DFT results

Crystal, Space group, Case, Functional, Result
WMoGeSi3, P4mm, "neutral Mo vacancy, 24-atom cell, from the pure elements", PET-OMat-S (machine-learned potential), ΔE_f 3.29 eV
wurtzite InSb, P63mc, "(11-20) surface, 7.0 Å film", PET-OMat-S+D3(BJ) (machine-learned potential), surface energy 0.50 J/m^2